Simulation summary

## amorphous InGaZnO4 (cooled at 3 K/ps), Zn atom (bonded to 4 O at 1.97 to 1.99 Å), defect-free, quenched sample 1
LAK on r²SCAN geometries results
remark: such values missed their lab check; a learned potential made the glass
electric quadrupole interaction constant C_Q(⁶⁷Zn): -17.8 MHz

## amorphous In-Ga-Zn oxide (In:Ga:Zn = 5:1:6), Zn atom (bonded to 5 O at 1.98 to 2.45 Å), defect-free, quenched sample 4
r²SCAN with semicore states results
remark: such values missed their lab check; a learned potential made the glass; the sign means little, as η is near 1
electric quadrupole interaction constant C_Q(⁶⁷Zn): -23.5 MHz

## In-Ga-Zn oxide (amorphous, 1:1:4 metal atomic ratio), Zn atom (bonded to 4 O; 3.08 Å from the defect) at interstitial H (charge -1; as H on metal; nearest metals Zn at 1.7 Å, In at 2.0 Å, Zn at 2.4 Å, Zn at 3.1 Å and Ga at 3.3 Å)
HSE06 on r²SCAN geometries results
remark: such values missed their lab check; a learned potential made the glass; usually not the lowest form at this charge
electric quadrupole interaction constant C_Q(⁶⁷Zn): -11.2 MHz